Simulation summary

PET-OMat-S (machine-learned potential) gives Fe(Ni) (site 2 of 3) in Pd3Ni3GeSi5 in P4mm (1 out of 12) a substitution energy of 0.1 eV.

DFT (r2SCAN) predicts that Au3Cu12Zn10Ag2 in C2/m (two dopants in close proximity) (remark: doubtful) has a density of states within about 0.4 eV of the Fermi level of 0.301 states/eV per atom and an interaction energy of the pair (negative for attraction) of 0.040 eV.

DFT-PBEsol gives a neutral Te vacancy (next to 3 Zr) in a sheet of Zr2VTe6 (27-atom cell) a density of states within about 0.4 eV of the Fermi level of 0.535 states/eV per atom, a spin polarisation near the Fermi level of 26.95 % and a largest spin moment on one atom of 1.591 μB.

DFT-PBEsol predicts that As(Te) (next to 2 Cd and 2 Hg) in Cd5Hg3Se6Te2 in P1 (1 out of 4) has a substitution energy of 1.2 eV.